First-principles data

| compound | space group | system | theory | remark | result |
|---|---|---|---|---|---|
| ZnO | - | complex of a Na dopant on a Zn site and an Ag dopant on a Zn site, most stable geometry for each charge state | DD-r2SCAN | not checked against measurements | lowest principal value of the elastic dipole (positive if it expands the crystal) (charge 0) 9.5 eV; middle principal value of the elastic dipole (positive if it expands the crystal) (charge 0) 11.1 eV; highest principal value of the elastic dipole (positive if it expands the crystal) (charge 0) 14.4 eV |
| hafnon (HfSiO4) | - | complex of a F dopant on an O site and an Al dopant on a Si site, most stable geometry for each charge state | DD-r2SCAN | not checked against measurements | lowest principal value of the elastic dipole (positive if it expands the crystal) (charge 0) 2.3 eV; middle principal value of the elastic dipole (positive if it expands the crystal) (charge 0) 6.4 eV; highest principal value of the elastic dipole (positive if it expands the crystal) (charge 0) 12.3 eV |
| cubic Sc2O3 | Ia-3 | complex of a Zr dopant on a Sc site and a Mg dopant on a Sc site, most stable geometry for each charge state | HSE | the pair may not be bound; not checked against measurements | lowest principal value of the elastic dipole (positive if it expands the crystal) (charge -2, Fermi level at the valence band top) 4.4 eV; middle principal value of the elastic dipole (positive if it expands the crystal) (charge -2, Fermi level at the valence band top) 7.0 eV; highest principal value of the elastic dipole (positive if it expands the crystal) (charge -2, Fermi level at the valence band top) 8.2 eV |
| AlN | - | complex of a N vacancy and a S dopant on a N site, most stable geometry for each charge state | r²SCAN | not checked against measurements | lowest principal value of the elastic dipole (positive if it expands the crystal) (charge +1, Fermi level at the valence band top) 8.9 eV; middle principal value of the elastic dipole (positive if it expands the crystal) (charge +1, Fermi level at the valence band top) 14.4 eV; highest principal value of the elastic dipole (positive if it expands the crystal) (charge +1, Fermi level at the valence band top) 23.3 eV |